First-principles data

crystal	space group	case	method	remark	result
monoclinic Sr3PdGe3	#12	-	r2SCAN+rVV10	-	density 5.31 g/cm³; energy above competing phases 22 meV/atom; cohesive energy 3.95 eV/atom; states at Fermi level 0.38 per eV per atom
Ag2HgSnTe3S	Cm	Ag on S's site	a hydrogen-like model (on r2SCAN+rVV10's band mass)	a hydrogen-like estimate	defect's acceptor level by DD-RSH-CAM, above the valence-band top 0.03 eV; defect's deepest level by DD-RSH-CAM, from the nearer band edge 0.03 eV